Calculations on a HfZrTi₂N₄(112̄0) slab in #166 (7.8 Å thick) with HSE06 hybrid DFT (remark: doubtful: it includes the strain energy of another functional's geometry) yield a surface formation energy of 2.79 J/m2.
Calculations on a Ru₂RhAl₃(110) slab in #123 (8.4 Å thick) with r2SCAN meta-GGA yield a surface formation energy of 2.39 J/m2.
With HSE06 hybrid DFT, we obtain for a MgPbSSe(112̄0) slab in #187 (6.0 Å thick) a surface formation energy of 0.50 J/m2.
With DFT-LDA, we obtain for a Ni₃Sn₂Sb(110) slab in #63 (17.7 Å thick) (remark: doubtful: it includes the strain energy of another functional's geometry) a surface formation energy of 1.48 J/m2.
With EAM (force field), we obtain for a Co₂PtCu₂(110) slab in #71 (8.4 Å thick) a surface formation energy of 2.10 J/m2.
Calculations on a LaY₄Au₅(110) slab in #123 (7.5 Å thick) with r2SCAN meta-GGA yield a surface formation energy of 1.02 J/m2.
With DFT-LDA, we obtain for a ZrCuGa(110) slab in #216 (10.5 Å thick) (remark: doubtful: it includes the strain energy of another functional's geometry) a surface formation energy of 2.20 J/m2.
Calculations on a Sr₂AuN(112̄0) slab in #166 (5.7 Å thick) with rev-vdW-DF2 yield a surface formation energy of 0.88 J/m2.